Within RPBE//r2SCAN+rVV10, the etch step *Nb + *Cl → NbCl(g) (the Nb is an adatom, and takes Cl from the terrace) on Nb(110) with 0.8×10¹⁴ Cl/cm² on its terrace (surface unit cell of 1.23 nm²) (remark: not checked against measurements; the open-shell product is less sure) is found to have a reaction energy (to the separated products) of 4.82 eV.

Within ωB97M-V/C-PCM//B3LYP-D4, the breaking of the silicon-silicon bond in Si(OH)<sub>2</sub>F-SiH<sub>3</sub> (a molecular model of silicon) by liquid water (model with 3 extra explicit waters, reacting associatively in pure water) (remark: this method missed its lab check) is found to have a Gibbs energy barrier at 25 °C (largest rise from the reactants or any minimum reached first) of 94.3 kJ/mol and a log10 of the Eyring rate per bond in s⁻¹ (25 °C, in pure water) of -3.7.

Within harmonic transition-state theory on RPBE//rev-vdW-DF2, the elementary step CHCHCHCHCHC* + * → CCHCHCHCHC* + H* on Rh(111) is found to have a log10 of the forward rate constant in s⁻¹ (200 °C) of 10.3, a log10 of the forward rate constant in s⁻¹ (300 °C) of 10.8, a log10 of the forward rate constant in s⁻¹ (400 °C) of 11.2 and a log10 of the backward rate constant in s⁻¹ (300 °C, per site at unit coverages) of 8.3.

The etch step *RuO + *Cl → RuOCl(g) (the Ru is an adatom, and takes Cl from the terrace) on Ru(0001) with 6.0×10¹⁴ Cl/cm² on its terrace (surface unit cell of 1.01 nm²) was studied in RPBE//r2SCAN+rVV10 (remark: not checked against measurements; other bonds change too), where its activation barrier (from the start of the path) equals -0.01 eV.

gaseous BMe(OH) (name: hydroxo(methyl)boron) was studied in ωB97X-D3(BJ), where its zero-point energy equals 1.454 eV, its lowest harmonic wavenumber equals 73 cm-1 and its highest harmonic wavenumber equals 3887 cm-1.

An O atom (bonded to 1 In, 1 Ga and 1 Zn; 3.36 Å from the defect) at an O vacancy holding one H (charge +1; as H on metal; the missing O was bonded to 3 Ga and 1 Zn; nearest metals Ga at 2.1 Å, Zn at 2.2 Å, Ga at 2.4 Å, Ga at 2.5 Å and Ga at 3.1 Å) in amorphous InGaZnO<sub>4</sub> with a low mass density of 5.53 g cm⁻³ was studied in LAK on r2SCAN geometries (remark: such values missed their lab check; a learned potential made the glass; the structure isn't a minimum in HSE06), where its quadrupole coupling C_Q of ¹⁷O equals 3.63 MHz.

The (111) intrinsic stacking fault in GaAs (gallium arsenide) in F-43m (free-electron density of 10×10²⁰ /cm³) was studied in HSE06 on r2SCAN geometries (remark: not checked against measurements), where its fault energy equals 38.0 mJ/m².

Within r²SCAN, an ordered alloy with tin at a site fraction x = 1/8 on the aluminum sublattice of AlN (aluminum nitride) in P6<sub>3</sub>mc (wurtzite phase, neutral Al<sub>7</sub>SnN<sub>8</sub> cell with P3m1 symmetry, sheared on the (10-10) plane in the [-12-10] direction, all other stresses relaxed to zero) (remark: run without spin, though a magnetic state lies lower at the highest stress; on a k-mesh that may miss the band edges) is found to have a calculated band gap (from the highest filled to the lowest empty level, so zero if the guest adds carriers, at 0% shear strain) of 0.00 eV, a calculated band gap (from the highest filled to the lowest empty level, so zero if the guest adds carriers, at 1.4% shear strain) of 0.00 eV, a calculated band gap (from the highest filled to the lowest empty level, so zero if the guest adds carriers, at 2.4% shear strain) of 0.00 eV, a calculated band gap (from the highest filled to the lowest empty level, so zero if the guest adds carriers, at 3.5% shear strain) of 0.00 eV, a calculated band gap (from the highest filled to the lowest empty level, so zero if the guest adds carriers, at 7% shear strain) of 0.00 eV and a calculated band gap (from the highest filled to the lowest empty level, so zero if the guest adds carriers, at 10.5% shear strain) of 0.00 eV.

Within r2SCAN+rVV10, single W atom on suspended graphene with one C vacancy and N substituted at all 3 rim sites (remark: not checked against measurements; leaving the opening costs more; a lower state that displaces an atom of the sheet isn't counted) is found to have a barrier to pass through the sheet from its deepest site of 3.14 eV.

Within optB88-vdW//rev-vdW-DF2, the elementary step SiH<sub>2</sub>Cl<sub>2</sub>* + * → SiHCl<sub>2</sub>* + H* on Mo(111) (remark: the same calculation in rev-vdW-DF2 missed its lab check; it probably has a faster way to split) is found to have an activation barrier from the adsorbed reactant of 0.06 eV and an energy of the transition state relative to the gas-phase reactant of -1.89 eV.

An O atom (bonded to 3 In and 1 Zn at 2.01 to 2.23 Å) in non-crystalline In–Ga–Zn oxide with [In]:[Ga]:[Zn] = 4:1:1 (melt-quench model no. 3, without defects) was studied in LAK on r2SCAN geometries (remark: such values missed their lab check; a learned potential made the glass), where its quadrupole coupling C_Q of ¹⁷O equals 3.13 MHz.

Within RPBE on r2SCAN+rVV10 geometries, a shorted capacitor of polar (Pca21) Hf0.5Zr0.5O2 (001) between W(110) electrodes (8 cation planes thick, ordered alloy, bcc W strained to fit the film, abrupt single-domain model, polarization counted from cubic fluorite, with W in place of all the outermost cations and 1 O added for each outermost cation at its top interface, polarized away from the top interface) (remark: not checked against measurements; the film became distorted at an interface) is found to have an out-of-plane electric field in the film (negative if it opposes the polarization) of -1.3 MV/cm.

Within RPBE//rev-vdW-DF2, Rh(PF<sub>3</sub>)<sub>2</sub> adsorbed on the Al/Rh termination of RhAl(110) (remark: the same calculation in rev-vdW-DF2 missed its lab check) is found to have a formation energy (against Rh(s), HF(g), PH3(g) and H2(g)) of -3.72 eV.

Randomly placed C atoms on Si sites in WSi2 in I4/mmm (3.2 per 100 lattice sites, or 5% of the Si sites, atoms at rest, averaged over directions) was studied in r2SCAN + Kubo-Greenwood on PBEsol geometries (remark: not checked against measurements; over 15% unsure, as the sampled cells differ; the extrapolation to zero broadening is over 20% unsure; the cells have too few levels near the Fermi level for a sure extrapolation; the host has few or slow carriers, so it may be off severalfold; many defects may have changed form on relaxing), where its residual resistivity equals 24.2 μΩ cm and its residual resistivity per defect concentration equals 7.6 μΩ cm per % of sites.

the reaction cyclo[CH2CH2CHCHCH]* → CpH* + H* on Al-terminated γ-TiAl(110) was studied in RPBE//rev-vdW-DF2 (remark: not checked against measurements), where its reaction energy (each species adsorbed separately) equals 0.17 eV.

SiH(NH<sub>2</sub>)(g) dissociating to SiH(g) and NH<sub>2</sub>(g) was studied in CCSD(T)//ωB97X-D3(BJ) (remark: not checked against measurements), where its bond dissociation energy at 0 K equals 4.50 eV.